First-principles data

rutile-type CaBr₂ by HSE06 → calculated smallest direct gap 5.81 eV, calculated band gap with SOC 5.79 eV
Fr₃Rb(TeO₃)₂ (P3̄m1, no. 164) by HSE06 → calculated smallest direct gap 4.69 eV, calculated band gap with SOC 4.53 eV, calculated SOC-corrected minimum direct gap 4.67 eV
C₂₂H₁₆N₂ (P1̄, no. 2) by r2SCAN+rVV10 → calculated smallest direct gap 2.58 eV
NiCr₂GeO₆ (R3, no. 146) by HSE06 → calculated smallest direct gap 4.42 eV
Dy₃NiAlS₇ (P6₃, no. 173) by HSE06 (remark: 4f levels left out) → calculated smallest direct gap 2.99 eV
GaPCl (R3̄m, no. 166) by HSE06 → calculated smallest direct gap 1.72 eV, calculated band gap with SOC 1.69 eV
NaMnZr₂F₁₁ (C2/m, no. 12) by HSE06 → calculated smallest direct gap 5.58 eV
CsTlZrF₆ (P312, no. 149) by HSE06 → calculated smallest direct gap 6.42 eV, calculated band gap with SOC 6.05 eV, calculated SOC-corrected minimum direct gap 6.19 eV